Task: estimate the DFT-r2SCAN result for Ag2 Ba1 Sn1 Zn1 [Imm2].
Answer: lattice constant a 4.670 Å, lattice constant b 4.743 Å, lattice constant c 11.24 Å, density 7.165 g/cm³ and mean distance to the nearest neighbour 2.860 Å

Q: What does DFT-r2SCAN give for Co3 Hf2 Ni4 [C2/m]?
A: The lattice constant a is 4.597 Å, the lattice constant b is 8.088 Å, the lattice constant c is 6.315 Å, the density is 11.31 g/cm³, the mean distance to the nearest neighbour is 2.419 Å and the β of the conventional cell is 106.0 °.